First-principles data

* Li14P2O3N6 in P-3, no. 147, electrons: r2SCAN + SOC (PF/τ)_max (300 K, abs(S) ≥ 100 μV/K) 8.3 ×10¹⁰ W/(m K² s)
* InSbS in Cm, no. 8: HSE06 ε∞ 9.90, refraction index 3.15, n_max − n_min 0.461, sub-bandgap reflectance 0.268, electronic polarisability 14.9 Å³ per formula unit